Simulation summary

DD-RSH-CAM predicts that a Co atom occupying an Al lattice site (Co<sub>Al</sub>) in ordered Ga<sub>0.75</sub>Al<sub>0.25</sub>P [P-43m] (an ordered alloy) (remark: this method missed its lab check) has a highest stable defect charge state of 0.00 e and a minimum stable charge state of -1 e.
HSE06 gives a K atom occupying a B lattice site (K<sub>B</sub>) in c-BN a highest stable defect charge state of 2 e and a minimum stable charge state of -2 e.
HSE06 predicts that a Rh atom occupying a Ce lattice site (Rh<sub>Ce</sub>) in fluorite CeO<sub>2</sub> (remark: a further charge may be stable) has a highest stable defect charge state of 7 e and a minimum stable charge state of -3 e.
HSE06 gives a Ba atom occupying an Y lattice site (Ba<sub>Y</sub>) in YAl<sub>3</sub>N<sub>4</sub> [Cm] (an ordered alloy) (remark: not checked against measurements) a highest stable defect charge state of 1 e and a minimum stable charge state of -1 e.
DD-RSH-CAM predicts that Y on Ge's site in Ge4SeS3 [P-1] (an ordered alloy, on the 2i site with 3 S neighbours at a mean 2.44 Å) (remark: a further charge may be stable; this method missed its lab check) has a highest stable defect charge state of 1 e and a minimum stable charge state of 0.00 e.
r²SCAN with HSE06 band edges predicts that a Be atom occupying a Si lattice site (Be<sub>Si</sub>) in HfSiO<sub>4</sub> [I4<sub>1</sub>/amd] (remark: a further charge may be stable) has a highest stable defect charge state of -1 e and a minimum stable charge state of -2 e.
HSE06 gives Pt in an interstitial position (Pt<sub>i</sub>) in Si<sub>2</sub>CN<sub>4</sub> [Aea2] (remark: a lower state may be missing; a further charge may be stable; this method missed its lab check) a highest stable defect charge state of 2 e.
DD-RSH-CAM gives a B atom occupying a P lattice site (B<sub>P</sub>) in ordered In<sub>0.25</sub>Al<sub>0.75</sub>P [P-43m] (an ordered alloy) (remark: a charge may not be stable; a further charge may be stable) a highest stable defect charge state of 4 e.
r²SCAN with HSE06 band edges gives a Sc atom occupying a Ti lattice site (Sc<sub>Ti</sub>) in anatase TiO<sub>2</sub> [I4<sub>1</sub>/amd] (remark: a further charge may be stable; this method missed its lab check) a highest stable defect charge state of 1 e.
DD-RSH-CAM gives P in an interstitial position (P<sub>i</sub>) in ordered Mg<sub>0.5</sub>Zn<sub>0.5</sub>Se [P-4m2] (an ordered alloy) (remark: a lower state may be missing; the guest may have taken a host atom's site; a further charge may be stable; this method missed its lab check) a highest stable defect charge state of 3 e.
r²SCAN+rVV10 with HSE06 band edges predicts that W in an interstitial position (W<sub>i</sub>) in Bi<sub>3</sub>SbTe<sub>6</sub> [R-3m] (an ordered alloy) (remark: a lower state may be missing; this method missed its lab check) has a highest stable defect charge state of 3 e and a minimum stable charge state of 0.00 e.
DD-RSH-CAM gives Br on Te's site in zinc-blende CdTe [F-43m] (remark: this method missed its lab check) a highest stable defect charge state of 1 e and a minimum stable charge state of 0.00 e.
HSE06 gives a K atom occupying an Al lattice site (K<sub>Al</sub>) in corundum (Al<sub>2</sub>O<sub>3</sub>) (remark: a further charge may be stable) a highest stable defect charge state of 2 e and a minimum stable charge state of -2 e.
HSE06 predicts that an Ag atom occupying a Nb lattice site (Ag<sub>Nb</sub>) in ferroelectric LiNbO<sub>3</sub> (remark: the carriers may be the host's own; a charge may not be stable) has a highest stable defect charge state of 6 e.
r²SCAN with HSE06 band edges predicts that Pb on Ta's site in Ta3N5 [Cmcm] (on the 8f site with 6 N neighbours at a mean 2.09 Å) (remark: a further charge may be stable; this method missed its lab check) has a highest stable defect charge state of 3 e.
HSE06 predicts that a Sc atom occupying a Sr lattice site (Sc<sub>Sr</sub>) in cubic SrTiO<sub>3</sub> [Pm-3m] (remark: a further charge may be stable; this method missed its lab check) has a highest stable defect charge state of 1 e and a minimum stable charge state of 0.00 e.